First-principles data

Calculations on indium(I) iodide (Cmcm, No. 63) (under an applied pressure of 4 GPa) with DFT-PBEsol yield a bulk modulus of 42 GPa.
Calculations on Zr$_{2}$HfCN$_{2}$ (P3m1, No. 156) with DFT-PBEsol yield a density of states within about 0.2 eV of the Fermi level of 0.285 states/eV per atom, a shear modulus (Hill average) of 178.8 GPa, a Young's modulus (Hill average) of 436.9 GPa, an elastic constant C11 of 493.7 GPa, an elastic constant C12 of 133.5 GPa and an elastic constant C13 of 160.3 GPa.